First-principles data

## reaction CHCHCCHCH* + O* → CHCHCCHC* + OH* on the Rh(100) surface
harmonic transition-state theory on optB88-vdW//rev-vdW-DF2 results
remark: the same calculation in rev-vdW-DF2 missed its lab check on barriers
200 °C forward rate constant per site at unit coverages, log10(k/s⁻¹): 5.0
300 °C forward rate constant per site at unit coverages, log10(k/s⁻¹): 6.3
400 °C forward rate constant per site at unit coverages, log10(k/s⁻¹): 7.2
log10 of the reverse reaction rate per site in s⁻¹ at unit coverages and 300 °C: 9.8

## reaction AlH3(N(CH3)3)* → AlH3* + N(CH3)3* on Al-terminated γ-TiAl(110) precovered with 6.6 I per nm², simulation cell of 1.37 nm² in the surface plane
harmonic transition-state theory on RPBE//rev-vdW-DF2 results
remark: the layer rearranges into a higher form than its reference, and a lower one may exist; it may split as it lands; the surface itself rearranges; may include a further rebuilding of the surface; no saddle, and the path may rise further; may be too fast, as any rise to the separated fragments isn't counted; the reactant is unbound in this method, so this means little
log10 of the rate constant of the forward reaction in s⁻¹ at 200 °C: 8.7
log10 of the rate constant of the forward reaction in s⁻¹ at 300 °C: 9.6
log10 of the rate constant of the forward reaction in s⁻¹ at 400 °C: 10.3

## the reaction Al(CH3)2Cl* → Al(CH3)Cl* + CH3* on Al/Rh-terminated RhAl(110) precovered with 11.9 F per nm², 1.01 nm² cell
harmonic transition-state theory on rev-vdW-DF2 results
remark: this method missed its lab check on clean surfaces' barriers; the surface itself rearranges; the layer rearranges into a higher form than its reference, and a lower one may exist; an adsorbed state may be short-lived; it may split as it lands; the layer has a lower arrangement that the search missed; the saddle has no imaginary mode on a rigid slab; may include a further rebuilding of the surface; may be too fast, as any rise to the separated fragments isn't counted
log10 of the rate constant of the forward reaction in s⁻¹ at 200 °C: 12.2
log10 of the rate constant of the forward reaction in s⁻¹ at 300 °C: 12.2
log10 of the rate constant of the forward reaction in s⁻¹ at 400 °C: 12.2

## MoO2I2* → MoOI2* + O* on Mo(321) precovered with 7.2 CH3/nm², simulation cell of 1.11 nm² in the surface plane
harmonic transition-state theory on r2SCAN+rVV10//rev-vdW-DF2 results
remark: the same calculation in rev-vdW-DF2 missed its lab check on clean surfaces' barriers; the layer rearranges into a higher form than its reference, and a lower one may exist; the saddle has no imaginary mode on a rigid slab; the search may have missed a lower arrangement of the layer; may be too fast, as any rise to the separated fragments isn't counted
log10 of the rate constant of the forward reaction in s⁻¹ at 200 °C: 7.2
log10 of the rate constant of the forward reaction in s⁻¹ at 300 °C: 8.1
log10 of the rate constant of the forward reaction in s⁻¹ at 400 °C: 8.7